DD-r2SCAN predicts that a magnesium dopant on an aluminum site neighboring a zinc dopant on an aluminum site in aluminum nitride (lowest formation energy configuration for each q) (remark: not checked against measurements) has a relaxation volume (charge state -1, electron reservoir at the VBM) of 8.7 Å^3, a relaxation volume in charge state -1 with the Fermi level at the conduction band minimum of 1.7 Å^3, a strain derivative of the defect formation energy, dE_f/dε, for biaxial tension in the (001) plane, q = -1, E_F at the VBM of -352 meV/%, a strain derivative of the defect formation energy for uniaxial stress along [100] (tensile strain positive), charge state -1, E_F at the VBM, minimum over defect orientations of -129 meV/% and a maximum strain derivative of the defect formation energy over orientations, uniaxial tension along [100], charge state -1, Fermi level at the VBM of -124 meV/%.
CCSD(T)//ωB97X-D3(BJ) predicts that the gas-phase protolysis Nb(CH3)3Cl2 + N2H4 → Nb(NH2NH)(CH3)2Cl2 + CH4 (remark: the same calculation in ωB97M-V missed its lab check on activation energies; its basis overbinds saddles with such heavy atoms, so the barrier is probably too low) has a Δ‡H at 298 K (singlet PES, referenced to separated reactants) of -0.9 kJ mol⁻¹.
r2SCAN with HSE06 band edges predicts that a palladium dopant on a lithium site in ferroelectric lithium tantalate in R3c, #161 (remark: less sure for a partly filled d or f shell; a charge may not be stable; the host's gap is unsure) has an E(3+/2+) - E_VBM of 2.42 eV, an E_CBM - E(3+/2+) of 3.02 eV, an E(2+/1+) - E_VBM of 2.48 eV, an E_CBM - E(2+/1+) of 2.96 eV, an E(1+/0) - E_VBM of 3.54 eV and an E_CBM - E(1+/0) of 1.89 eV.
RPBE predicts that one Pd adatom at the A step of Co(0001), the step with a square microfacet (remark: the same calculation in r2SCAN+rVV10 missed its lab check on barriers) has a diffusion barrier for hops on the terrace above the step of 0.114 eV, an E_d for hopping along the lower side of the step edge of 0.364 eV, an activation energy for hopping down over the step edge, starting at the upper edge of 0.559 eV, an E_ES (hopping), descent saddle relative to terrace saddle of 0.370 eV, an E_ex for descent of the step (from the upper edge) of 0.423 eV and an Ehrlich–Schwoebel barrier for exchange (step-descent saddle energy minus terrace saddle energy) of 0.233 eV.
HSE06 on r2SCAN geometries gives a Ga atom (bonded to 4 O; 3.38 Å from the defect) at an O vacancy (charge 0; the missing O was bonded to 2 Ga and 1 Zn; nearest metals Zn at 1.5 Å, Ga at 1.6 Å, Ga at 1.8 Å, Ga at 3.1 Å and Ga at 3.3 Å) in amorphous Ga-Zn-O with Ga:Zn = 2:1 (remark: such values missed their lab check; a learned potential made the glass) a NQCC C_Q for Ga-71 of 13.4 MHz.
rev-vdW-DF2 gives hexafluoroacetylacetone (enol form) adsorbed on clean Al(111) (molecular adsorption, coverage 0.91 nm⁻²) a shortest bond from adsorbate O to surface Al of 1.81 Å.
PBEsol on HSE06 geometries predicts that a magnesium dopant on an aluminum site in theta-alumina (charge +1, spin 1, on the Al site with 6 O at a mean 1.93 Å, about Cs symmetry, nucleus: Al with 4 O at 1.73 to 1.83 Å, 1.83 Å from the atom with the most spin, mean of 2 alike) (remark: the isotropic part lacks core polarization) has an a_iso(²⁷Al) of -7.67 MHz and an axial part b of the aluminum-27 hyperfine interaction (A∥ = A_iso + 2b) of 0.30 MHz.
HSE06 ΔSCF on r2SCAN geometries predicts that a Ga atom (neighbours O at 1.85, 1.87, 2.11 and 2.16 Å; H at 1.60 Å; nearest metal Ga at 3.30 Å; 1.6 Å from the defect) at an O vacancy holding one H (charge +1; as H on metal; the missing O was bonded to 2 In and 2 Ga; nearest metals Ga at 1.9 Å, Ga at 2.4 Å, In at 2.4 Å, In at 2.8 Å and In at 3.4 Å) in amorphous In-Ga-Zn-O (In:Ga:Zn = 2:3:1) (remark: not checked against measurements; a learned potential made the glass; without the cell's charged background, about 0.2 eV higher per unit of positive charge) has an E_B(Ga 2p) − ⟨E_B(Ga 2p, defect-free film)⟩ of 0.17 eV.
r2SCAN meta-GGA predicts that a Ga atom (bonded to 4 O; 3.96 Å from the defect) at interstitial H (charge -1; as H on metal; nearest metals Zn at 1.6 Å, In at 1.9 Å, In at 2.8 Å, Ga at 3.1 Å and In at 3.4 Å) in amorphous In-Ga-Zn-O (In:Ga:Zn = 3:2:1) (remark: such values missed their lab check; a learned potential made the glass; usually not the lowest form at this charge; includes a lasting rearrangement of the glass) has a NQCC C_Q for Ga-71 of 16.4 MHz and an EFG asymmetry parameter η of 0.07.
r2SCAN+rVV10 predicts that NF3/Si(111):CH3, with each top-layer Si bonded to a single CH3 (molecular adsorption, coverage 0.87 nm⁻²) has a closest nonbonded contact between adsorbate F and surface H of 2.75 Å and a largest change in F-N bond length on adsorption of 0.003 Å.
rev-vdW-DF2 gives RuCl4* → RuCl3* + Cl* on H-precovered, Al-terminated RuAl(100) (16.7 H/nm²) (surface cell area 1.07 nm²) (remark: this method missed its lab check on clean surfaces' barriers; the layer rearranges into a higher form than its reference, and a lower one may exist) a change in transition-state energy from the clean surface, with both energies relative to the gas of -0.05 eV.
PBEsol on r2SCAN+rVV10 geometries gives BaZrO3 (perovskite, 8 f.u.) with Y-for-Zr substitution (×1) and interstitial H (×1) (zero-stress geometry in P1, lowest-energy atomic arrangement found, axes chosen so that a_pc ≤ b_pc ≤ c_pc) (remark: not checked against measurements) a site-averaged aa component of the H Born effective charge tensor of 0.69 e, an average H Born charge Z* parallel to b of 0.75 e and an average Born effective charge of H along the c axis of 0.33 e.
r2SCAN meta-GGA gives migration of the helium interstitial in cobalt monosilicide in P2_13, #198 (at the top of the highest barrier on the 3D diffusion pathway, 1 Co and 1 Si neighboring He) a lower He vibrational frequency ħω normal to the jump path in a rigid host lattice of 79 meV and a higher vibrational energy ħω of He perpendicular to the migration path (host atoms fixed) of 100 meV.
r2SCAN+rVV10//rev-vdW-DF2 predicts that the elementary step Al(N(CH3)2)2(C5H5)* → Al(N(CH3)2)2* + C5H5* over RhAl(110) with mixed Al/Rh termination (remark: the same calculation in rev-vdW-DF2 missed its lab check; an adsorbate's ring lies on the surface, and has nearly left its metal; an earlier saddle may be higher) has an E_TS − E_IS, with the adsorbed reactant as initial state of 0.26 eV.
DFT-LDA gives monoclinic HfO2 of space group P21/c doped with La (12.5% of cation sites) and Si (6.25% of cation sites), compensated by vacancies on 3.12% of O sites (zero stress, one Hf26La4Si2O62 special quasirandom structure (SQS)) (remark: not checked against measurements; a more distorted form of the stress-free monoclinic phase is lower) a mean optical dielectric constant of 4.80.
TASK on r2SCAN+rVV10 geometries gives 2H-phase WS2 (P63/mmc) with 6.25% substitution of Cl for S (dopant density 2.3×10²¹ cm⁻³) (bulk, neutral dopants in a periodic supercell, pristine r2SCAN+rVV10 lattice constants, 3m site symmetry, SOC neglected) (remark: not checked against measurements; another form is close in energy, and other methods may prefer it; its carriers are neither clearly free nor bound) a doping-induced valence band edge shift (aligned at the host cores) of -0.071 eV, a retained spectral weight at the valence band maximum (VBM) of 98 % and a VBM weight on Cl of 0.5 %.
r2SCAN meta-GGA predicts that C_2O≡Si• near the interface of SiO2 on 3C-SiC(001) (0.8 Å into the 3C-SiC from interface 2, Fermi level at the VBM of 3C-SiC, against H2 molecules) (remark: one site in one model; not checked against measurements) has a defect formation energy from the H-passivated site, charge state +1 of -0.37 eV, a defect formation energy from the H-passivated site, charge state 0 of 1.06 eV and a defect formation energy from the H-passivated site, charge state -1 of 3.63 eV.
HSE06 hybrid DFT predicts that a Si atom (bonded to 1 P at 2.31 Å and 3 Si at 2.35 to 2.37 Å; bonded to the added P; 1.8 Å into the Si from the Si/SiO2 interface at the channel's lower face) at a Si dangling bond (backed by two Si and one O) with P in place of the Si (charge 0; 0.4 Å into the Si from the Si/SiO2 interface at the channel's lower face) in a stack of HfO2/SiO2/(001) Si heterostructure (remark: one small model of the interface) has a ground-state IAO charge of Si of -0.02 e.
ωB97M-V/SMD//B3LYP-D4 with 12 explicit outer waters and a learned potential's vibrations gives the aqueous conversion of [Mn(C2H8N2)(OH)(H2O)3]⁺ (octahedral, sextet, ligand bound by 2 amine N) to [Mn(C2H8N2)(OH)(H2O)4]⁺ (octahedral, sextet, ligand bound by 1 amine N) (balanced by liquid water; ligand, in any protonation state: ethylenediamine) (remark: not checked against measurements; unsure by about 10 kJ/mol) a standard Gibbs free energy change at 25 °C of 21.0 kJ mol⁻¹.
ωB97M-V/SMD//B3LYP-D4 gives the second transition state in the aqueous cleavage of the Si-O bond of Si(OH)3-OSi(CH3)3 (a cluster model of a silylated oxide or low-k film) by F⁻ (3 further explicit waters, etchant at 1 mol/L, associative path; at this point: Si-O breaks) a Wiberg bond index of the Si–O bond to the leaving group of 0.15, an IAO partial charge of the central Si of 1.96 e and an IAO charge on the leaving O of -1.03 e.
r2SCAN+rVV10 predicts that the reaction Ge-Se + NH3 → Ge-NH2 + H-Se of one molecule with one Ge-Se bond in amorphous GeSe (at one 2.43 Å bond picked for a low transition state, with the attacked Ge bonded to 2 Se and 2 Ge, and the leaving Se to 2 Ge at an angle of 94° to the bond) (remark: not checked against measurements; a learned potential made the glass) has a pre-reactive complex energy relative to the separated reactants (free molecule and empty glass) of -0.35 eV.
RPBE//rev-vdW-DF2 gives the cleavage of one I atom from adsorbed SiBr2I to form SiBr2* and I* on the Sc/Si termination of ScSi(010) (axes chosen so that c < a < b) (remark: the saddle is mainly another motion than the bond's breaking; further bonds break past the saddle) an E_TS − E_IS, with the adsorbed reactant as initial state of 0.15 eV.
r2SCAN on HSE06 geometries predicts that a lithium dopant on a gallium site neighboring an oxygen monovacancy in monoclinic gallium oxide (charge -1, spin 1/2, on the O site with 3 Ga at a mean 1.91 Å and the Ga site with 6 O at a mean 2.00 Å, about C1 symmetry, nucleus: O with 4 Ga at 1.90 to 2.06 Å, 1.9 Å from the atom with the most spin) (remark: this charge is never the stable one) has a ¹⁷O quadrupole coupling constant of -2.10 MHz and a Voronoi spin population of the atom of 0.049 electrons.
PBE0-D3(BJ) on r2SCAN+rVV10 geometries predicts that the reaction Mg-O + NH3 → Mg-NH2 + H-O of one molecule with one Mg-O bond in MgSiO3 in the amorphous state (single typical site, bond length 1.96 Å, first shell of target Mg: 4 O, of leaving O: 1 Si and 3 Mg, angles to the bond at O: 90°, 95°, 156°) (remark: barely checked against measurements; a learned potential made the glass; other bonds change too; probably about 0.2 eV too low, to judge by coupled cluster on molecules; the search is unsure in glasses with a metal; the attacked bond doesn't fully break) has a saddle-point energy (isolated molecule + pristine glass taken as zero) of 2.07 eV and an activation energy relative to the molecule's lowest-energy state next to the bond of 1.43 eV.
r2SCAN ΔSCF on r2SCAN+rVV10 geometries predicts that a Si atom (in C5H16NSi, which has no bond to the surface; bonded to 3 C and N) of reacted SiMe3(NMe2) (turned into C5H16NSi (with H from the slab, with no bond to the surface)) on GaAs(100)-(2×2), ending in As dimers with one H each (at a coverage of 0.78/nm²) (remark: not checked against measurements; other products may be lower) has a Si 2p3/2 binding energy shift with respect to Si bound to one N and 3 C in gaseous (dimethylamino)trimethylsilane of 1.23 eV, an initial-state contribution to the Si 2p3/2 core-level shift relative to Si bonded to N and 3 C in gaseous SiMe3(NMe2) of 2.47 eV and a final-state component of the Si 2p3/2 core-level shift (CLS) vs. Si bonded to N and 3 C in gas-phase Me3SiNMe2 of -1.24 eV.
r2SCAN+rVV10 predicts that the ligand transfer F* + TaCl5 → Cl* + TaFCl4, which hands Cl to a top Zn atom (originally bonded to 4 F and 1 O) on fluorinated wurtzite ZnO(10-10), with 11.9 F per nm² (1.34 nm² cell) (remark: the surface is metastable, as it has a lower form) has a length of the newly formed Cl-Zn bond in the product of 2.29 Å.
r2SCAN+rVV10//rev-vdW-DF2 predicts that the reaction CH2C(CH2)N* → CH2C(CH)N* + H* on Ni/Si-terminated NiSi(010) (axes b < a < c) (remark: not checked against measurements) has a surface reaction energy ΔE, each adsorbate in its own cell of 0.51 eV.
PBE0-D3(BJ) on r2SCAN+rVV10 geometries predicts that one Kr atom in Al3O3N in the amorphous state (remark: not checked against measurements; a learned potential made the glass; in some cells a lower path may be missing, or what the saddle joins is unconfirmed, or the top is approximate, as no saddle converged, or the gas only turns or shifts at the saddle, or one of the path's saddles is unconfirmed, so the barrier may be too low) has a median of E_TS − E_gas for permeation over 5 cells (TS: highest point of the easiest path through the glass, gas: free-gas reference state) of 6.31 eV and an energy barrier for diffusion along the easiest path through the glass (highest point minus lowest-energy site, median of 5 supercells) of 4.39 eV.
HSE06 on r2SCAN geometries predicts that a hydroxyl's H at interstitial H (charge -1; with two electrons trapped on metals) in amorphous In-Ga-Zn-O (In:Ga:Zn = 1:1:4) (remark: such values missed their lab check, which had only other elements; a learned potential made the glass; most sites may ionize in a larger cell; some sites aren't minima in HSE06; some sites include a lasting rearrangement of the glass; most sites are probably less stable than at charge +1) has a mean magnitude of the ²H quadrupolar coupling constant C_Q over the 4 sites whose O is bonded to 1 In and 2 Zn of 0.231 MHz and a size of the quadrupole coupling C_Q of ²H, mean over the 7 sites where its O is bonded to 3 Zn of 0.223 MHz.
r2SCAN+rVV10//rev-vdW-DF2 gives SiH2I on Si-terminated TaSi2(10-12) with 6.5 I atoms per nm² preadsorbed (surface cell area 1.53 nm²) (remark: the same calculation in rev-vdW-DF2 missed its lab check on clean surfaces; the surface itself rearranges; the layer rearranges into a higher form than its reference, and a lower one may exist; the search may have missed a lower arrangement of the layer) a formation energy E_f with respect to gaseous SiH4, HI and H2 of -0.26 eV and an adsorption energy difference from the bare surface (positive if weaker) of 1.61 eV.
HSE06+D3(BJ) gives an O vacancy with 2 La in place of 2 Hf beside it near the interface of amorphous HfO2 on monolayer WSe2 (at a depth of 2.0 Å in amorphous HfO2 from interface 1) (remark: one site in one model; the defect moves or rebonds away from this site; includes a wider rearrangement of the stack; a lower structure may be missing; a hybrid's energy for a metal is a doubtful reference; not checked against measurements) a passivation reaction energy (negative if exothermic) exchanging atoms with double hcp La and hcp Hf (Fermi level at mid-gap of monolayer WSe2) of 0.01 eV.
r2SCAN molecular dynamics gives the hafnium recoil atom in hafnium oxide (m-phase (baddeleyite), a < b < c, β = 99°, 7 oxygen neighbours, supercell of 192 atoms at 0 K, launched along [0.39 -0.19 -1], 57° from pointing at a bonded neighbour, closest approach of the path line 1.2 Å to the O atom 3.5 Å ahead, single 42.8 eV recoil event) (remark: may be off, as a trajectory didn't conserve energy well) an instantaneous KE of the primary recoil (t = 92.59 fs) of 1.37 eV, an instantaneous KE of the primary recoil (t = 138.32 fs) of 0.70 eV, an instantaneous KE of the primary recoil (t = 208.14 fs) of 0.07 eV, an instantaneous KE of the primary recoil (t = 309.01 fs) of 0.20 eV, an instantaneous KE of the primary recoil (t = 462.7 fs) of 0.72 eV and an instantaneous KE of the primary recoil (t = 695.07 fs) of 0.75 eV.